Computed values

At the r2SCAN level, a neutral O-site vacancy in CaGd4O7 in P-1, triclinic (site 2i at 0.44 0.02 0.72, O-rich) shows a formation enthalpy of 6.53 eV.
At the r2SCAN level, a neutral Pr-site vacancy in Pr3WO6(BO3) in P63, hexagonal (Pr-rich) shows a formation enthalpy of 13.12 eV.
At the r2SCAN level, a neutral Te-site vacancy in BiCuOTe in P4/nmm, tetragonal (Te-rich) shows a formation enthalpy of 1.99 eV.
According to r2SCAN, a neutral Sr-site vacancy in Sr3P3N7 in P2/c, monoclinic (site 2e at 0 0.04 0.25, Sr-rich) has a formation enthalpy of 6.46 eV.
According to r2SCAN, a neutral Cr vacancy in Nb3Cr3N in Fd-3m (site 32e at 0.2 0.2 0.2, Cr-rich) has a formation enthalpy of 2.44 eV.
According to r2SCAN, a neutral Y-site vacancy in YPd2Ga in Pnma, orthorhombic (Y-rich) has a formation enthalpy of 3.56 eV.
At the r2SCAN level, a neutral Ga-site vacancy in ordered Ga0.25Al0.75N in Pm, monoclinic (Ga-rich) shows a formation enthalpy of 7.54 eV.
At the r2SCAN level, a neutral Li-site vacancy in Li2NbF6 in P-31m, trigonal (Li-rich) shows a formation enthalpy of 2.50 eV.
At the r2SCAN+U level, a neutral Mg vacancy in MgNi2O4 in I41/a (Mg-rich) shows a formation enthalpy of 7.38 eV.
According to r2SCAN+rVV10, a neutral Pd-site vacancy in Co2PdTa4Se12 in C2/m, monoclinic (Pd-rich) has a formation enthalpy of 2.46 eV.
At the r2SCAN level, a neutral Cu-site vacancy in YCu2Ge2 in I4/mmm, tetragonal (Cu-rich) shows a formation enthalpy of 0.60 eV.
According to r2SCAN+rVV10, a neutral Bi-site vacancy in Ba2Zn2Bi2O in P63/mmc, hexagonal (Bi-rich) has a formation enthalpy of 2.81 eV.
At the r2SCAN+rVV10 level, a neutral Zn-site vacancy in chalcopyrite ZnSnAs2 in I-42d, tetragonal (Zn-rich) shows a formation enthalpy of 2.23 eV.
According to r2SCAN, a neutral Si-site vacancy in Pt2Si3 in P63/mmc, hexagonal (site 4f at 1/3 2/3 0.56, Si-rich) has a formation enthalpy of 0.60 eV.
According to r2SCAN+rVV10, a neutral S vacancy in δ-GeS2 in I41/acd (site 32g at 0.03 0.01 0.88, S-rich) has a formation enthalpy of 1.37 eV.
According to r2SCAN, a neutral Ge-site vacancy in Al6Ge5 in R-3c, rhombohedral (site 18e at 0.35 0 0.25, Ge-rich) has a formation enthalpy of 2.08 eV.
According to r2SCAN, a neutral O-site vacancy in In3(PO4)2 in I-43d, cubic (site 48e at 0.04 0.38 0.13, O-rich) has a formation enthalpy of 4.24 eV.
At the r2SCAN level, a neutral Al-site vacancy in Y3AlN in Pm-3m, cubic (Al-rich) shows a formation enthalpy of 4.01 eV.
At the r2SCAN level, a neutral C vacancy in Ti2V2C3 in C2/m (site 2a at 0 0 0, C-rich) shows a formation enthalpy of 2.08 eV.
According to r2SCAN, a neutral Sr-site vacancy in SrGa2O4 in P21/c, monoclinic (site 4e at 0.46 0.74 0.15, Sr-rich) has a formation enthalpy of 10.92 eV.
At the r2SCAN level, a neutral Hf-site vacancy in Hf2CuSi4 in Cmcm, orthorhombic (site 4c at 0 0.05 0.25, Hf-rich) shows a formation enthalpy of 3.71 eV.
At the r2SCAN level, a neutral Mg-site vacancy in Mg3Nb2O8 in Cmce, orthorhombic (site 8e at 0.25 0.13 0.25, Mg-rich) shows a formation enthalpy of 9.80 eV.
According to r2SCAN, a neutral Zn-site vacancy in α-Zn3V2O8 (site 4a at 0 0 0, Zn-rich) has a formation enthalpy of 5.91 eV.
At the r2SCAN level, a neutral Al vacancy in YSc4Al5 in P4/mmm (site 2h at 0.5 0.5 0.11, Al-rich) shows a formation enthalpy of 1.23 eV.